According to a mean-field microkinetic model on optB88-vdW//rev-vdW-DF2 (worse than guessing on published processes), thermal ALD of tungsten films on W(110) from WOCl4, with HCHO as the second reactant (doses: 10 Pa for 2 s then 100 Pa for 10 s, with 5 s purges) (remark: this model missed its lab check; saturation is unsure, as dense layers rebuild the surface; no growth of W, with solid C favoured; that may be false, as this functional puts deposition too far uphill) has a net number of W atoms deposited per unit area per cycle at 100 °C of 0.00 atoms/nm², a net number of W atoms deposited per unit area per cycle at 200 °C of 0.00 atoms/nm² and a net number of W atoms deposited per unit area per cycle at 300 °C of 0.00 atoms/nm².